Computed values

According to r2SCAN, CaPt4Sn12 (Im-3, no. 204) has a volume of 24.9 Å³ per atom.

According to r²SCAN+rVV10, K4Y3InS8 (R-3m, no. 166) has a nearest neighbours (In–S) of 2.70 Å, a nearest neighbours (Y–S) of 2.74 Å and a nearest neighbours (K–S) of 3.14 Å.

According to r²SCAN+rVV10, K2Zn3Cl8 (C2/m, no. 12) has a hole mass (at 3° from c) of 5.3 m_e, a hole mass (along b) of 19 m_e and a hole mass (at 3° from the normal to the bc plane) of 19 m_e.

At the r2SCAN level, ZnTaNbO6 (P21212) shows a cohesive energy with spin-orbit coupling of 6.32 eV/atom.